Computed values

KTlAgBr6 (space group No. 5) was studied in r2SCAN+rVV10, where its total magnetic moment per atom equals 0.00 μB/atom.
Within DFT-r2SCAN, FeCuZn4 (space group No. 12) is found to have a total magnetic moment per atom of 0.00 μB/atom.
Within r2SCAN+rVV10, BaMnSnS4 (space group No. 43) is found to have a total magnetic moment per atom of 0.00 μB/atom.
CuNiO2 (space group No. 12) was studied in r2SCAN+U, where its total magnetic moment per atom equals 0.00 μB/atom.
Cs2MnBr5 (space group P4/mmm) was studied in r2SCAN+U+rVV10, where its total magnetic moment per atom equals 0.00 μB/atom.
Within r2SCAN+U, Ba2GaWO6 (space group R-3m) is found to have a total magnetic moment per atom of 0.10 μB/atom.
Within DFT-r2SCAN, UFe4Al8 (space group No. 139) is found to have a total magnetic moment per atom of 0.16 μB/atom.
Within DFT-r2SCAN, Sr2Cu2PuS5 (space group C2/m) is found to have a total magnetic moment per atom of 0.40 μB/atom.
LiPuClF4 (space group C2/m) was studied in DFT-r2SCAN, where its total magnetic moment per atom equals 0.00 μB/atom.
Within DFT-r2SCAN, VAgGa (space group No. 129) is found to have a total magnetic moment per atom of 0.00 μB/atom.
Y6Cu2Ga (space group No. 71) was studied in DFT-r2SCAN, where its total magnetic moment per atom equals 0.00 μB/atom.
Within DFT-r2SCAN, Sr2MgReN4 (space group P21/m) is found to have a total magnetic moment per atom of 0.00 μB/atom.